Calculated properties

F diffusion in fcc Ir (bulk)
functional: DFT (r2SCAN)
remark: this method missed its lab check
ΔE_sub of F relative to the most stable F state there: 0.00 eV
ΔE(F_Ir–V_Ir) vs. the lowest-energy F configuration there: 0.30 eV
energy difference between interstitial F and the most stable state of F there: 2.28 eV

F diffusion along the bcc-Mo Σ13 (431)[-111] symmetrical tilt grain boundary
functional: DFT (PBEsol)
remark: the same calculation in r2SCAN missed its lab check
ΔE_sub of F relative to the most stable F state there: 0.47 eV
energy difference between interstitial F and the most stable state of F there: 0.00 eV

fluorine diffusion along the Σ=5 (001) twist boundary of face-centred cubic Rh
functional: DFT (r2SCAN)
remark: this method missed its lab check
ΔE_sub of F relative to the most stable F state there: 0.00 eV
ΔE(F_Rh–V_Rh) vs. the lowest-energy F configuration there: 0.67 eV
energy difference between interstitial F and the most stable state of F there: 0.63 eV